Calculated properties

1. BaYFe4O7 (C2): r2SCAN+U maximum on-site magnetic moment 3.54 Bohr magnetons, μ0M 0.00 T, E(lowest non-FM order) − E(FM) -47 meV per magnetic atom
2. NbSr₂HO₃ (Immm, #71): r2SCAN average volume per atom 14 Å³ per atom
3. Na2Mn2Cl3F3 (R32): r2SCAN formation energy per atom -2.4 eV per atom
4. LiH₂PO₄ (Fdd2, #43): HSE06 formation energy per atom -1.9 eV per atom; vs measured: LiH2PO4 (Pna21): formation enthalpy = -1586.6 kJ/mol (298 K)
5. Ca2BC2N2(CN) (R3m): r2SCAN+rVV10 magnetic moment 0.0 μB/atom
6. CoFeSc (Cmcm, #63): PBE average volume per atom 14 Å³ per atom
7. Ta3Os2Si3 (Cmcm): r2SCAN magnetic moment 0.0 μB/atom
8. Pb₃Lu (Pm-3m, #221): r2SCAN crystallographic density Dx 11.73 g/cm^3, ΔE vs. competing phases 34 meV/atom, total DOS at the Fermi energy 0.65 per eV per atom
9. Co₃W₂Ta₃B (P6₃/mcm, #193): PBE magnetic moment 0.0 μB/atom
10. NiK₂P₂ (Cmcm, #63): r2SCAN crystallographic density Dx 2.71 g/cm^3, ΔE vs. competing phases -48 meV/atom, atomization energy per atom 3.21 eV per atom
11. NaBrF₄ (I4/mcm, #140): HSE06 calculated VBM–CBM gap 4.8 eV
12. CoKF₄ (R3m, #160): HSE06 crystallographic density Dx 3.39 g/cm^3, ΔE vs. competing phases 74 meV/atom
13. CoYC (P4₂/mmc, #131): r2SCAN compression modulus 135 GPa
14. Pd₂GdNaF₈ (I422, #97): r2SCAN calculated VBM–CBM gap 1.4 eV
15. ZnCu₂O₄ (I4₁/amd, #141): r2SCAN magnetic moment 0.0 μB/atom
16. Co₇Mn₆ (R-3m, #166): PBE maximum on-site magnetic moment 3.39 Bohr magnetons, μ0M 0.00 T, magnitude of the spin polarization at the Fermi level 0.0 %, E(lowest non-FM order) − E(FM) -48 meV per magnetic atom
17. AuLaAs (P6₃/mmc, #194): r2SCAN crystallographic density Dx 9.43 g/cm^3, atomization energy per atom 4.56 eV per atom, total DOS at the Fermi energy 0.09 per eV per atom
18. NbTaS₂Cl₆ (P-1, #2), compare: mixture: LDA against the same mixture LDA energy relative to the mixture of competing phases 74 meV/atom
19. MgTiSeCl3 (P3m1): r2SCAN+U+rVV10 (remark: the magnetic order is undecided) maximum on-site magnetic moment 0.87 Bohr magnetons, μ0M 0.09 T, E(lowest non-FM order) − E(FM) 0.0 meV per magnetic atom
20. GdLaLiSbTe₂ (Cmcm, #63): r2SCAN calculated Eg^dir 0.40 eV
21. TlFeP₂O₈ (C2/m, #12): r2SCAN+U calculated Eg^dir 2.50 eV
22. MoCa₃O₆ (R-3, #148): HSE06 calculated VBM–CBM gap 4.0 eV
23. V₂Cs₂HBr₅ (Amm2, #38): r2SCAN+U calculated Eg^dir 2.83 eV
24. Pd2SeS3 (Cc): HSE06 calculated VBM–CBM gap 1.7 eV
25. Sr₂BaCl₆ (P-3m1, #164): r2SCAN formation energy per atom -2.9 eV per atom
26. AgNaI₂ (Cmmm, #65): r2SCAN crystallographic density Dx 5.09 g/cm^3, ΔE vs. competing phases 34 meV/atom, atomization energy per atom 2.48 eV per atom
27. MgYRbF₆ (F-43m, #216): DD-RSH-CAM with spin-orbit coupling calculated lowest direct band-to-band transition energy minus band gap in DD-RSH-CAM 0.00 eV
28. OsZr₅Sb₃ (P6₃/mcm, #193): r2SCAN ratio of the DOS at EF to the average DOS on the fuller side 1.19, fuller-side mean DOS ⟨N(E)⟩ 0.68 per eV per atom
29. Ru5Be3 (I4/mcm): LDA magnetic moment 0.0 μB/atom
30. Al₂Cs₂S₃Br₂ (R32, #155): PBE magnetic moment 0.0 μB/atom
31. A-type Yb₂O₃: r2SCAN formation energy per atom -3.4 eV per atom; vs measured: Yb2O3 (body-centred cubic, Ia-3): formation enthalpy = -433.7 kcal/mol (298 K)
32. Fe₃TlS₃ (P-3, #147): r2SCAN+rVV10 crystallographic density Dx 5.78 g/cm^3, ΔE vs. competing phases 48 meV/atom, atomization energy per atom 4.21 eV per atom